First-principles data

According to PBEsol, Au6LiAg (Cmmm) (+1.5% uniaxial strain along [010]) (remark: without LO-TO splitting) has a highest zone-center phonon of 290 cm⁻¹.
According to PBEsol, Ge2Si3C2 (R3m) (at 4 GPa) (remark: without LO-TO splitting) has a highest zone-center phonon of 790 cm⁻¹.
At the PBEsol level, orthorhombic GaScIn2N4 (Cmmm) (remark: without LO-TO splitting) shows a highest zone-center phonon of 620 cm⁻¹.
According to PBEsol, rhombohedral Be3CdZn3S7 (R3m) (remark: without LO-TO splitting) has a highest zone-center phonon of 632 cm⁻¹.